Simulation summary

Q: What does PBEsol ΔSCF on r²SCAN+rVV10 geometries give for a Zr atom (bonded to 4 Cl, and to N of the surface) of intact adsorbed ZrCl4 on amorphous Si$_3$N$_4$ surface with F and NH densities of 4.3 and 4.3 nm⁻², respectively (0.86 nm⁻² coverage) (remark: not checked against measurements; one small patch, and a learned potential made the glass; the surface is metastable, as it has a lower form; less sure for a transition metal in a compound)?
A: The Zr 3d5/2 chemical shift referenced to the zirconium atom bonded to 4 Cl in the free ZrCl$_4$ molecule is -1.94 eV.

Q: What does r²SCAN ΔSCF on r²SCAN+rVV10 geometries give for a surface Zr atom (bonded to 6 O, and to S of the adsorbate; 1.6 Å below the adsorbate-free surface's top heavy atom) beside intact adsorbed HexSH on hydroxylated monoclinic ZrO2(-111), with 4.5 bridging OH per nm² (coverage 0.75 per nm²) (remark: its lab check passed, but had no case like this; at best metastable, as a reacted form is lower; less sure for a transition metal in a compound)?
A: The Zr 3d5/2 BE shift from the substrate signal is -0.29 eV, the initial-state component of the Zr 3d5/2 binding energy shift with respect to the substrate line is -0.33 eV and the Zr 3d5/2 final-state shift vs. the substrate line is 0.04 eV.

Task: estimate the PBEsol ΔSCF on r²SCAN+rVV10 geometries result for a Zr atom (in C6H18N3Zr; bonded to 3 N, and to 3 O of the surface) of the adsorbed product of the step Zr(NMe2)4 → Zr(NMe2)3* + NMe2* on bare monoclinic HfO2(-111) (coverage 0.76 per nm²) (remark: not checked against measurements; the product may have lower forms; less sure for a transition metal in a compound).
Answer: core-level Zr 3d5/2 binding-energy shift relative to Zr bonded to 4 N in gaseous Zr(NMe2)4 1.07 eV